Crystal & Symmetry & Theory & Result \\
\hline
Cl2 K5 Nb1 O4 & Amm2, no. 38 & HSE06 & calculated band-gap energy 5.35 eV \\
Ga1 In8 Mg2 & P4/mmm, no. 123 & r2SCAN & 5s orbital population per In atom (occupied states) 1.3; occupied In 5s band centre relative to EF -4.96 eV; 5p orbital population per In atom (occupied states) 2.0; occupied In 5p band centre relative to EF -3.48 eV; 4s orbital population per Ga atom (occupied states) 1.2; occupied Ga 4s band centre relative to EF -5.74 eV \\
Cu1 F6 K1 Li1 & C2/m, no. 12 & HSE06 & calculated band-gap energy 1.06 eV \\
Cu1 Si1 Sr1 & P63/mmc, no. 194 & r2SCAN & imaginary part of the dielectric constant due to interband transitions at 3 eV 3.4; imaginary part of the dielectric constant due to interband transitions at 5 eV 4.9 \\
CsK2UF6 & R3 & r²SCAN+U shifted to the HSE06 gap & calculated energy difference ΔE (absorption onset minus band gap) 1.59 eV; direct-transition absorption onset at α = 10 × 10⁴ cm⁻¹ 3.81 eV; direct-transition absorption coefficient α(589 nm) 0.35 per μm; ideal solar conversion efficiency of a 0.5 micron thick PV cell without phonon-assisted absorption 8.3 % \\
PaRuB4 & Cmmm & r2SCAN & imaginary part of the dielectric constant due to interband transitions at 3 eV 17; imaginary part of the dielectric constant due to interband transitions at 5 eV 11 \\
NbCrRuZn & F-43m & r2SCAN & mean Bader effective charge QB of Nb 0.87 e; mean Bader effective charge QB of Cr 0.41 e; mean Bader effective charge QB of Ru -1.18 e; mean Bader effective charge QB of Zn -0.10 e \\
Cl8 Cs4 Na1 Rb3 & R-3m, no. 166 & r²SCAN+rVV10 & 5p orbital population per Cs atom (occupied states) 6.0; centre of gravity of the occupied Cs 5p states with respect to the top of the valence band -5.92 eV; 4p orbital population per Rb atom (occupied states) 6.0; centre of gravity of the occupied Rb 4p states with respect to the top of the valence band -8.11 eV; 3p orbital population per Cl atom (occupied states) 5.8; centre of gravity of the occupied Cl 3p states with respect to the top of the valence band -0.35 eV \\
Cl6 Pt1 Sr1 & R-3m, no. 166 & r²SCAN+rVV10 shifted to the HSE06 gap & direct-transition absorption onset at α = 1 × 10⁴ cm⁻¹ 2.94 eV; calculated energy difference ΔE (absorption onset minus band gap) 0.15 eV; direct-transition absorption onset at α = 10 × 10⁴ cm⁻¹ 3.44 eV; direct-transition absorption coefficient α(589 nm) 0.00 per μm; ideal solar conversion efficiency of a 0.5 micron thick PV cell without phonon-assisted absorption 4.9 % \\
Au1 Nb1 Ni1 & P-6m2, no. 187 & r2SCAN & Nb 4d partial density of states at the Fermi level per eV per Nb atom 0.97; Ni 3d partial density of states at the Fermi level per eV per Ni atom 0.81; Au 5d partial density of states at the Fermi level per eV per Au atom 0.13 \\
Ca1 Ir2 Ti2 & I4/mmm, no. 139 & r2SCAN & DOS(EF) (with SOC) 0.66 per eV per atom; cohesion energy calculated with SO coupling 5.62 eV/atom \\
As3 Mg1 Pd4 Sr2 & P-4m2, no. 115 & r2SCAN & width of the energy range where the principal components of Re ε differ in sign 0.00 eV; ⟨ε2^inter⟩ (800–2500 nm) 26 \\
GaSnS2 & I4/mcm & r2SCAN & calculated band-gap energy 0.00 eV \\
CsLa(NH2)4 & Cc & r2SCAN & Vzz at the Cs nucleus 6.72 ×10²¹ V/m²; η of the EFG at Cs 0.65; size of the Cs NMR quadrupolar coupling CQ 0.557 MHz; highest-frequency Cs NQR line 0.114 MHz; Vzz at the La nucleus 3.01 ×10²¹ V/m²; η of the EFG at La 0.58 \\
AgSn2SeS3 & R-3m & r²SCAN+rVV10 & Drude plasma energy ħΩ_p 2.59 eV; rms Fermi velocity ⟨v_F²⟩^(1/2) 3.79 ×10⁵ m/s; ρλ 29.3 ×10⁻¹⁶ Ω m²; minimum plasma energy ħω_p 2.56 eV; highest plasma frequency ωp in any direction 2.60 eV; resistivity–mean free path product along the best axis 28.6 ×10⁻¹⁶ Ω m² \\
Co3 Rh1 Ti4 & R-3m, no. 166 & r2SCAN & V/N 13.8 Å3/atom \\
Mn2Ge2O7 & C2/m & r²SCAN+U & V/N 11.7 Å3/atom \\
C1 Ni1 Zr1 & P-62m, no. 189 & r2SCAN & g(EF) 0.19 per eV per atom \\
Nb8C2N & C2/m & r2SCAN & volume-specific absorption cross-section σ_abs/V of a small sphere in H₂O (400–700 nm) 12 μm²/μm³; volume-specific absorption cross-section σ_abs/V of a small sphere in H₂O (700–1350 nm) 4.2 μm²/μm³ \\
YIr2GaB & Cmcm & r2SCAN & imaginary part of the dielectric constant due to interband transitions at 3 eV 11; imaginary part of the dielectric constant due to interband transitions at 5 eV 7.9 \\
Ag6 Ga1 Sb1 & P4/mmm, no. 123 & r2SCAN & mean Bader basin volume V_Bader of Ag 17.8 Å^3; mean Bader basin volume V_Bader of Ga 15.8 Å^3; mean Bader basin volume V_Bader of Sb 22.9 Å^3 \\
F4 Nd1 Rb1 & Pnma, no. 62 & r2SCAN & formation energy -3.98 eV/atom \\
Ge2 Pd1 Zr6 & P-62m, no. 189 & r2SCAN & Vzz at the Pd nucleus 18.0 ×10²¹ V/m²; η of the EFG at Pd 0.00; size of the Pd NMR quadrupolar coupling CQ 287 MHz; highest-frequency Pd NQR line 86.1 MHz; Vzz at the Ge nucleus 4.89 ×10²¹ V/m²; η of the EFG at Ge 0.00 \\
Cs2 Li1 Nb1 S4 & P-1, no. 2 & r²SCAN+rVV10 & size of the Nb NMR quadrupolar coupling CQ 19.5 MHz; highest-frequency Nb NQR line 3.16 MHz \\